Calculated properties

[LDA] cubic O3PbTi: hole mass (harmonic mean over directions) = 0.423 m_e
[revPBE] scandium indium nitride (Sc3InN4) (space group No. 65), +2% strain along the [001] axis, no transverse cell relaxation: hole mass (harmonic mean over directions) = 0.415 m_e
[rev-vdW-DF2] cubic perovskite HfO3Pb (remark: doubtful): hole mass (harmonic mean over directions) = 1.835 m_e
[vdW-DF-cx] Ge3O7Zn (space group No. 5): hole mass (harmonic mean over directions) = 1.734 m_e
[PBE] scandium zinc indium oxide (Sc3Zn2InO8) (space group No. 8), (010) in-plane biaxial strain of +1%: hole mass (harmonic mean over directions) = 1.362 m_e, energy relative to the unstrained cell = 1.459 meV/atom, mean in-plane stress, positive in tension = 2.023 GPa
[r2SCAN+D4] wurtzite AlAs (space group P63mc): hole mass (harmonic mean over directions) = 0.334 m_e
[mBJ] NiSnI6 (space group R3) (remark: doubtful): hole mass (harmonic mean over directions) = 0.910 m_e
[optB88-vdW] lithium aluminum sulfide (LiAlS2) (space group No. 166): hole mass (harmonic mean over directions) = 0.696 m_e, shear modulus (Hill average) = 48.51 GPa, Young's modulus (Hill average) = 116.3 GPa, elastic constant C11 = 166.2 GPa, elastic constant C12 = 39.06 GPa
[rev-vdW-DF2] Ga2TeSe (space group P63mc): hole mass (harmonic mean over directions) = 0.191 m_e, shear modulus (Hill average) = 16.12 GPa, Young's modulus (Hill average) = 40.29 GPa, elastic constant C11 = 75.33 GPa, elastic constant C12 = 18.31 GPa
[LDA (VWN)] Al2MgO6Si (space group No. 164), (0001) in-plane biaxial strain of -1.5%: hole mass (harmonic mean over directions) = 1.229 m_e
[PBE+D3] In2SSe (space group No. 187): hole mass (harmonic mean over directions) = 0.152 m_e
[PBE+D3] In2AlGaO6 (space group R3), -3% biaxial strain in the (0001) plane (remark: doubtful): hole mass (harmonic mean over directions) = 2.123 m_e